With BLYP, we obtain for PtNiCu₆ (P4/mmm, tetragonal) (+4.5% biaxial strain in the (001) plane) a density of states within about 0.2 eV of the Fermi level of 0.457 states/eV per atom.

With DFT-PBEsol, we obtain for Ta₂Se₅ (Pmmn, orthorhombic) (remark: without LO-TO splitting) a highest zone-center phonon frequency of 345 cm-1.